Simulation summary

transition-state theory on r2SCAN+rVV10 run on clean (100) surface of TiN, reaction Y(MeCp)3 → Y(MeCp)2* + MeCp* (Y(MeCp)3 = tris(methylcyclopentadienyl)yttrium) at a full inhibitor layer of aniline (bound by aniline → C6H6N* + ½ H2; 4.5 per nm²), less one molecule per cell,, in-plane cell area 1.78 nm², pressure of the gas 10 Pa (remark: not checked against measurements; a surface atom is drawn up, over an unknown barrier; from a constrained structure, not a true saddle; with estimated vibrations) finished: log₁₀ of the Arrhenius prefactor for the surface reaction starting from the adsorbed state, in s⁻¹, at 250 °C = 12.0, base-10 logarithm of the unimolecular rate constant from the adsorbed state in s⁻¹ at 250 °C = -55.3
transition-state theory on r2SCAN+rVV10 run on non-crystalline HfO₂ with 6.7 surface OH groups per square nanometer, reaction O-[C3H9Si]* + HfCp(OMe)3 → O-Hf(C5H5)(OMe)2* + [C3H9Si]OMe (HfCp(OMe)3 = (cyclopentadienyl)trimethoxohafnium) at a full inhibitor layer of (dimethylamino)trimethylsilane (bound by SiMe3(NMe2) + H* → SiC3H9* + C2H7N; 2.5 per nm²), in-plane cell area 1.19 nm², pressure of the gas 10 Pa (remark: not checked against measurements; from a constrained structure, not a true saddle; one patch of a glass that a learned potential made; with estimated vibrations) finished: log₁₀ of the Arrhenius prefactor for the surface reaction starting from the adsorbed state, in s⁻¹, at 250 °C = 7.2, base-10 logarithm of the unimolecular rate constant from the adsorbed state in s⁻¹ at 250 °C = -4.5